Simulation summary

gaseous PtO(CH3)2 / ωB97X-D3(BJ) / net dipole moment 4.01 D
NH on an otherwise clean Mo(110) surface, undissociated, 0.89 molecules/nm² / r2SCAN+rVV10 / surface deformation energy 0.12 eV / adsorbate contribution to the deformation energy 0.01 eV / adsorbate-surface interaction energy E_int at the adsorbed geometry -6.11 eV / ΔEc,nl on adsorption (nonlocal dispersion term) -0.14 eV / ΔE_ZPE on adsorption 0.17 eV / harmonic wavenumber of the highest-frequency adsorbate mode 3466 cm-1
perovskite BaTiO3 with 2 La for Ba and 1 Ba vacancy in 8 formula units, lowest arrangement found, stress-free, space group Cm / r2SCAN+rVV10 (remark: not checked against measurements) / fractional contribution of oxygen to the valence band edge 0.98 / Ti contribution to the conduction band minimum 0.95
wurtzite GaN [P63mc], Ga on N's site, charge +2, spin 1, about C3v symmetry, nucleus: Ga with 4 N at 1.92 to 1.95 Å, 5.01 Å from the atom with the most spin, mean of 6 alike / HSE06 (remark: the isotropic part lacks core polarization) / isotropic hyperfine parameter a(⁶⁹Ga) 13.6 MHz / Ga-69 dipolar hyperfine constant A_dip (A∥ = A_iso + 2A_dip) 1.82 MHz
gas-phase reaction e + CrBr4 → CrBr3 + Br⁺ + 2e / r2SCAN-D4//ωB97X-D3(BJ) (remark: not checked against measurements) / thermochemical threshold at 0 K 14.23 eV
Al at the Σ3(111)[1-10] symmetric tilt CTB of fcc Ir, replacing Ir, 5.21 solute atoms per nm² / r2SCAN + Landauer transport (remark: this method missed its lab check on pure metals' clean boundaries; may not be converged) / increase in resistance-area product over the clean boundary 0.554 fΩ m² / ASR (area-specific resistance) 0.652 fΩ m² / mean electron reflectance 55.3 % / area-normalized Landauer conductance 0.8476 ×10¹⁵ S/m²
AlN [P63mc], wurtzite, (11-20)[0001] shear, all other stress components relaxed / r²SCAN (remark: not checked against measurements; approximate; only a few wavevectors were tested) / true stress at the onset of the first instability (elastic) 27.4 GPa / engineering shear strain at the onset of instability 25.4 %
Ir atom occupying an W site in amorphous Ni55W45, averaged over sites / r²SCAN (remark: this method missed its lab check; a learned potential made the glass; only 1 site gave a value; sites were chosen for an easy hop of the host's atom) / excess activation energy of vacancy-mediated hopping over W's own (hop barrier difference less vacancy binding) -0.33 eV